We ran HSE06 on C6HF3N4 (space group P2_12_12_1, orthorhombic) and found that its calculated least direct gap is 4.45 eV and its calculated band gap with spin-orbit coupling is 4.43 eV.